Simulation summary

La-doped tetragonal HfO2 (P42/nmc, 6.25% cation substitution, 1.56% of O sites vacant for charge compensation) with dopants sequentially filling adjacent cation planes perpendicular to the b axis of the polar phase, supercell of Hf30La2O63, σij = 0 for all components | r²SCAN (remark: the same calculation in r2SCAN+rVV10 missed its lab check; the tetragonal cell is distorted, and is tetragonal only on average) | energy relative to the polar Pca21 phase 31.1 meV per formula unit
ZrO2 in the tetragonal P42/nmc phase with 6.25% aluminum and 3.12% tungsten substitution on the cation sublattice, fully relaxed, single Zr29Al2WO64 SQS | LDA (remark: the same calculation in r2SCAN+rVV10 missed its lab check; the tetragonal cell is distorted, and is tetragonal only on average) | energy relative to the polar Pca21 phase -13.9 meV per formula unit
Y-doped tetragonal HfO2 (P42/nmc, 12.5% cation substitution, 3.12% of O sites vacant for charge compensation) with dopants sequentially filling adjacent cation planes perpendicular to the b axis of the polar phase, supercell of Hf28Y4O62, σij = 0 for all components | GGA-PBEsol (remark: the same calculation in r2SCAN+rVV10 missed its lab check; the tetragonal cell is distorted, and is tetragonal only on average) | energy relative to the polar Pca21 phase -3.5 meV per formula unit
ZrO2 in the tetragonal P42/nmc phase with 12.5% lanthanum and 6.25% molybdenum substitution on the cation sublattice, fully relaxed, single Zr26La4Mo2O64 SQS | HSE06 on r2SCAN+rVV10 geometries (remark: the same calculation in r2SCAN+rVV10 missed its lab check; the tetragonal cell is distorted, and is tetragonal only on average) | energy relative to the polar Pca21 phase -35.5 meV per formula unit
La:HfO2, monoclinic P21/c, with 12.5% of the cations replaced by La filling adjacent cation planes one by one perpendicular to the polar-phase a axis, and compensating vacancies on 3.12% of the O sites, supercell of Hf28La4O62, σij = 0 for all components | GGA-PBEsol (remark: not checked against measurements) | energy relative to the polar Pca21 phase -32.8 meV per formula unit
antipolar Pbca phase of Hf0.5Zr0.5O2 with Ca and Ta substituted on 3.12% and 6.25% of the cation sites, respectively, fully relaxed, single Zr15Hf14Ta2CaO64 SQS | LDA (remark: not checked against measurements) | energy relative to the polar Pca21 phase -16.6 meV per formula unit
La,F-codoped t-ZrO2 (P42/nmc) with 6.25% La on the cation sublattice and 3.12% F on the anion sublattice, fully relaxed, single Zr30La2O62F2 SQS | r²SCAN (remark: the same calculation in r2SCAN+rVV10 missed its lab check) | energy relative to the polar Pca21 phase 21.4 meV per formula unit
ZrO2 in the tetragonal P42/nmc phase with 3.12% barium and 6.25% niobium substitution on the cation sublattice, fully relaxed, single Zr29Nb2BaO64 SQS | r2SCAN+rVV10 (remark: this method missed its lab check) | energy relative to the polar Pca21 phase 15.9 meV per formula unit
P42/nmc-phase Hf0.75Zr0.25O2 whose cation sites are 6.25% La and whose O sites are 1.56% vacant, the vacancies compensating the dopant, fully relaxed, single Hf23Zr7La2O63 SQS | HSE06 on r2SCAN+rVV10 geometries (remark: the same calculation in r2SCAN+rVV10 missed its lab check; the tetragonal cell is distorted, and is tetragonal only on average) | energy relative to the polar Pca21 phase 26.5 meV per formula unit
antipolar Pbca phase of ZrO2 with 3.12% cation-site Al and 1.56% anion-site H substitution, fully relaxed, single Zr31AlO63H SQS | GGA-PBEsol (remark: not checked against measurements) | energy relative to the polar Pca21 phase -4.0 meV per formula unit
P21/c Hf0.5Zr0.5O2 with 6.25% of the cations replaced by Ho, charge-balanced by O vacancies at 1.56% site concentration, fully relaxed, single Hf15Zr15Ho2O63 SQS | GGA-PBEsol (remark: not checked against measurements) | energy relative to the polar Pca21 phase -46.5 meV per formula unit
P21/c Hf0.75Zr0.25O2 with 6.25% of the cations replaced by Gd, charge-balanced by O vacancies at 1.56% site concentration, fully relaxed, single Hf23Zr7Gd2O63 SQS | GGA-PBEsol (remark: not checked against measurements) | energy relative to the polar Pca21 phase -46.1 meV per formula unit
monoclinic (P21/c) ZrO2 with Ga on 3.12% of the cation sites and V on 3.12% of the cation sites, stress-free, one quasi-random Zr30GaVO64 cell | GGA-PBEsol (remark: not checked against measurements) | energy relative to the polar Pca21 phase -47.4 meV per formula unit
monoclinic HfO2 (P21/c) alloyed with La and P at 6.25% and 6.25% of the metal sites, respectively, fully relaxed, single Hf28La2P2O64 SQS | r²SCAN (remark: not checked against measurements; the polar phase is strongly distorted) | energy relative to the polar Pca21 phase -47.0 meV per formula unit
m-ZrO2 (space group P21/c) with substitutional Ta at 6.25% of cation sites and N at 3.12% of anion sites, fully relaxed, single Zr30Ta2O62N2 SQS | LDA (remark: not checked against measurements) | energy relative to the polar Pca21 phase -46.7 meV per formula unit
antipolar Pbca phase of ZrO2 with 6.25% cation-site Al and 3.12% anion-site Cl substitution, fully relaxed, single Zr30Al2O62Cl2 SQS | GGA-PBEsol (remark: not checked against measurements) | energy relative to the polar Pca21 phase 9.4 meV per formula unit
germanium- and titanium-codoped Hf0.5Zr0.5O2, space group Pbcn (No. 60), cation-site fractions 3.12% Ge and 3.12% Ti, fully relaxed, single Hf15Zr15GeTiO64 SQS | r²SCAN (remark: not checked against measurements) | energy relative to the polar Pca21 phase 19.7 meV per formula unit
antipolar orthorhombic (Pbca) HfO2 with Ca on 6.25% of the cation sites and Ta on 12.5% of the cation sites, stress-free, one quasi-random Hf26Ta4Ca2O64 cell | GGA-PBEsol (remark: not checked against measurements) | energy relative to the polar Pca21 phase -13.4 meV per formula unit
antipolar Pbca phase of Hf0.5Zr0.5O2 with Sc and P substituted on 6.25% and 6.25% of the cation sites, respectively, fully relaxed, single Hf14Zr14Sc2P2O64 SQS | r2SCAN+rVV10 (remark: not checked against measurements) | energy relative to the polar Pca21 phase 11.7 meV per formula unit
Gd,F-codoped t-Hf0.5Zr0.5O2 (P42/nmc) with 12.5% Gd on the cation sublattice and 6.25% F on the anion sublattice, fully relaxed, single Hf14Zr14Gd4O60F4 SQS | r2SCAN+rVV10 (remark: this method missed its lab check) | energy relative to the polar Pca21 phase 29.5 meV per formula unit
tetragonal (P42/nmc) Hf0.5Zr0.5O2 co-doped with Al on 3.12% and Gd on 3.12% of the cation sites, with compensating vacancies on 1.56% of the O sites, fully relaxed, single Hf15Zr15AlGdO63 SQS | HSE06 on r2SCAN+rVV10 geometries (remark: the same calculation in r2SCAN+rVV10 missed its lab check) | energy relative to the polar Pca21 phase 13.5 meV per formula unit
monoclinic ZrO2 (P21/c) alloyed with Sr and Ta at 3.12% and 6.25% of the metal sites, respectively, fully relaxed, single Zr29Ta2SrO64 SQS | r2SCAN+rVV10 (remark: not checked against measurements) | energy relative to the polar Pca21 phase -29.1 meV per formula unit
HfO2 in its antipolar Pbca polymorph with 6.25% of the cation sites occupied by Sr, 3.12% O vacancies for compensation and a layered dopant arrangement filling adjacent cation planes in turn normal to the polar phase's c direction, supercell of Hf30Sr2O62, σij = 0 for all components | r²SCAN (remark: not checked against measurements) | energy relative to the polar Pca21 phase -7.8 meV per formula unit
antipolar orthorhombic (Pbca) ZrO2 with Sc on 6.25% of the cation sites and W on 3.12% of the cation sites, stress-free, one quasi-random Zr29Sc2WO64 cell | r²SCAN (remark: not checked against measurements) | energy relative to the polar Pca21 phase -7.4 meV per formula unit